Simulation summary

Co-doped Cu Σ5 (310)[001] symmetric tilt grain boundary (fcc), most energetically favourable site, 1 impurity atom per 0.81 nm² by r²SCAN => shortest Co–Cu interatomic distance involving the solute 2.58 angstrom, Q_Bader(Co solute) 0.33 e, magnetic moment of the Co solute (Hirshfeld) 1.98 Bohr magnetons, Voronoi volume of the Co solute 14.2 Å3